Q: What does binary-encounter-Bethe (BEB) theory on Hartree-Fock orbitals with an ωB97M-V threshold give for gaseous NI3 (name: nitrogen triiodide) (remark: not checked against measurements)?
A: The Maxwellian EII rate coefficient at kT_e = 2 eV is 9.5e-16 m³/s, the Maxwellian EII rate coefficient at kT_e = 3 eV is 6.5e-15 m³/s, the Maxwellian EII rate coefficient at kT_e = 5 eV is 3.5e-14 m³/s and the Maxwellian EII rate coefficient at kT_e = 10 eV is 1.5e-13 m³/s.

Q: What does binary-encounter-Bethe (BEB) theory on Hartree-Fock orbitals with an ωB97M-V threshold give for gaseous SnH3(SiH3) (name: trihydrido(silyl)tin) (remark: not checked against measurements)?
A: The Maxwellian EII rate coefficient at kT_e = 2 eV is 2.9e-16 m³/s, the Maxwellian EII rate coefficient at kT_e = 3 eV is 2.5e-15 m³/s, the Maxwellian EII rate coefficient at kT_e = 5 eV is 1.6e-14 m³/s and the Maxwellian EII rate coefficient at kT_e = 10 eV is 7.9e-14 m³/s.